With MS-B86bl, we obtain for PbBi2S4 [Cmcm] a CBM effective mass of 0.20 m_0.

Calculations on Zr4AgIn3 [P4/mmm] with DFT-PBEsol yield a lowest optical phonon frequency at Γ (imaginary shown as negative) of 57.05 cm-1.

With DFT-HSE06, we obtain for Cd3MnS2Se2 [R-3m] a highest spin magnetic moment among all atomic sites of 4.476 μ_B.

Calculations on Sr3PbCu2O6 [P-1] (ordered P-1 structure with 44% unlike-atom pairs) with optB88-vdW (remark: doubtful: it includes the strain energy of another functional's geometry) yield a configurational energy (C2 ordering taken as zero) of 2.293 meV/atom.